Crystal & Space group & Case & Theory & Result \\
\hline
TiSi2O6 & C2/c & - & HSE06 & calculated lowest direct bandgap 5.25 eV \\
Ba3Ir & Pnma & gap: HSE06 & r2SCAN, with independent particles & layer thickness d (OD = 3, λ = 193 nm) 100 nm; refractive index n of the film at 193 nm 0.83; imaginary refractive index k of the film at 193 nm 1.14 \\
Y10Ta4O25 & Pm & - & r2SCAN+rVV10 & mass per unit volume 6.63 g cm⁻³; energy relative to the most stable decomposition products 46 meV/atom; cohesive energy Ec 7.50 eV per atom \\
MnNi6As & P4/mmm & - & r2SCAN, with independent particles & imaginary refractive index k of the film at 365 nm 2.96; refractive index n of the film at 365 nm 1.92 \\
KP & P212121 & - & derived from AMSET without the carriers' screening of phonons (r2SCAN's bands fitted to HSE06's, with spin-orbit coupling), and from the phonons' Boltzmann equation (r2SCAN) & ZT_max (p-type, T = 600 K, κph scaled from 300 K) 0.249 \\
Mg2CdO3 & Cmc21 & temperature: 300 & r2SCAN & highest principal lattice thermal conductivity (LTC) at 300 K from an r2SCAN phonon BTE calculation 20.04 W m-1 K-1; mean κ_lat at 300 K with no phonon–isotope scattering (r2SCAN phonon BTE) 17.89 W m-1 K-1; four-phonon contribution to the total scattering rate of heat-carrying phonons at 300 K (BTE, r2SCAN) 7.4 %; thermal-conductivity-weighted median phonon mean free path at 300 K from r2SCAN BTE calculations 195.1 nm; phononic thermal conductivity κph parallel to the crystallographic a axis at 300 K from the BTE at the r2SCAN level 15.31 W m-1 K-1; b-axis lattice thermal conductivity at 300 K from the Boltzmann transport equation with r2SCAN 16.27 W m-1 K-1 \\
A15 V3Sb & - & - & r2SCAN & bulk modulus B 188 GPa \\
Hf5Si3 & P63/mcm & - & the Boltzmann equation for a metal (r2SCAN, scaled by Ziman's formula, with PBEsol's spin-orbit correction) & phonon-limited resistivity at 77 K from the Ziman formula (r2SCAN, including any spin-orbit correction) 6.74 uOhm cm \\
AlB2-type tantalum diboride & P6/mmm & - & r2SCAN & flat-surface absorptance averaged over the solar spectrum 22 %; T_vis (daylight, 10 nm thick film) 22.2 %; plasmonic quality factor −ε1/ε2 at 555 nm 0.75; 555 nm reflectivity 68 %; difference in %R between polarizations (λ = 555 nm) 5 points \\
Hf4N & Pm-3m & (111) facet & r2SCAN & vacuum work function 4.33 eV \\
Cs3LaBi2O6 & P-3m1 & - & r2SCAN+rVV10 & net magnetic moment μ 0.00 μ_B/atom \\
GeSbTe3 & R3m & - & r2SCAN+rVV10 & average volume per atom 30.1 Å3/atom \\